{"compound": "InGaZnO₄ (amorphous, bare surface)", "system": "surface Zn atom (bonded to 3 O, and to P of the adsorbate; 1.6 Å below the adsorbate-free surface's top heavy atom) beside intact adsorbed PH3, areal coverage of 0.86 per square nanometer", "method": "r2SCAN+rVV10", "remark": "one small patch, and a learned potential made the glass", "minimum Zn–O bond length [Å]": 1.90, "largest bond length d(Zn–O) [Å]": 2.04, "surface–adsorbate Zn–P bond length [Å]": 2.38}